Calculated properties

## adsorbed SiH4 → adsorbed SiH3 + adsorbed H on Co/Si-terminated CoSi(100) bearing 0.6 iPr-dad ligands per nm², 1.56 nm² cell, iPr-dad: 1,4-diisopropyl-1,4-diazabutadiene
harmonic transition-state theory on optB88-vdW//rev-vdW-DF2 results
remark: the same calculation in rev-vdW-DF2 missed its lab check on clean surfaces' barriers; the saddle has no imaginary mode on a rigid slab; the saddle is mainly another motion than the bond's breaking
log10 kb (s⁻¹ per site, unit coverages) at 300 °C: 7.7
log10 of the probability of reaction per impinging gas molecule at 300 °C, provided the layer does not block it: 0.0